Computed values

hybrid DFT (HSE06) run on Sr₂Bi₂O₂Se₃ (space group C2/m) finished: computed band gap = 1.7 eV
optB86b-vdW run on In₃AlPN₃ (space group P3m1) finished: computed band gap = 0.0 eV
RS-DDH run on wurtzite magnesium selenide finished: computed band gap = 4.1 eV; vs observed: MgSe (zincblende, F-43m): band gap = 4.0 eV
HSE12 run on BaCd₄La (space group F-43m), lattice parameters set to BaMg₄La values finished: computed band gap = 0.0 eV
hybrid DFT (HSE06) run on Sc₈Si₃C₃ (space group C2) finished: computed band gap = 0.0 eV
HISS+SOC run on In₂Al₅As₅Sb₂ (space group R3m) finished: computed band gap = 1.3 eV
r2SCAN+D3(BJ) run on copper(I) tetracyanoborate (CuBC₄N₄) (space group P-43m), -2.4% (111) biaxial strain finished: computed band gap = 3.4 eV
mBEEF run on InGaAl₂N₄ (space group I-42m), -2.4% (001) biaxial strain finished: computed band gap = 2.5 eV
optB88-vdW run on La₂Ag₂O₅ (space group C2/m), -4.5% (100) biaxial strain finished: computed band gap = 0.0 eV
HSEsol run on Ag₂LiAsSe₄ (space group I-4) finished: computed band gap = 1.4 eV
DD-r2SCANH run on InAsS4 (space group I-4) finished: computed band gap = 3.4 eV
hybrid DFT (HSE06) run on B19 MoRh, uniaxially strained by +2.4% along [010] finished: computed band gap = 0.0 eV; vs observed: unstrained MoRh (phase not stated): band gap = 0 eV (a metal, no gap)
SCAN run on MgHf₃P₄ (space group Pm-3m) finished: computed band gap = 0.0 eV
DFT-PBEsol run on SrLiZn₂Ga (space group Imm2) finished: computed band gap = 0.0 eV
DFT (r2SCAN) run on B₃N₂As (space group I-4m2), uniaxially strained by +2.25% along [110], zero transverse strain finished: computed band gap = 1.3 eV
DFT-PBEsol run on Zr3Ga (space group Pm-3n), on the lattice of Ti3Ga finished: computed band gap = 0.0 eV